First-principles data

* orthorhombic Al3Ta2(100) surface (Fdd2), 4.6 Å thick layer: DFT-HSE06 (remark: doubtful: it includes the strain energy of another functional's geometry) γ_surf 1.8 J m⁻²
* tetragonal AlZn3Ca(100) surface (I4mm), 10.4 Å thick layer: DFT-r2SCAN γ_surf 1.0 J m⁻²